{"compound": "Hf0.5Zr0.5O2 in the tetragonal P42/nmc structure with Ba replacing 3.12% of the cations, charge-balanced by vacancies on 1.56% of the O sites", "system": "polar-phase (111) in-plane lattice, ε_∥ = +3%, this phase in its lowest-energy epitaxial orientation, single quasirandom Zr16Hf15BaO63 supercell", "method": "r2SCAN+rVV10", "remark": "the tetragonal cell is distorted, and is tetragonal only on average", "mean Bader charge of Ba [e]": 1.55, "mean Bader charge of Hf [e]": 2.72, "mean Bader charge of Zr [e]": 2.69, "mean Bader charge of O [e]": -1.36}
{"compound": "Ba-substituted polar orthorhombic HfO2 with Ba on 3.12% of cation sites and 1.56% of the O sites vacant to compensate it", "system": "polar-phase (001) in-plane lattice, ε_∥ = -3%, this phase in its lowest-energy epitaxial orientation, single quasirandom Hf31BaO63 supercell", "method": "r2SCAN+rVV10", "mean Bader charge of Ba [e]": 1.52, "mean Bader charge of Hf [e]": 2.72, "mean Bader charge of O [e]": -1.36}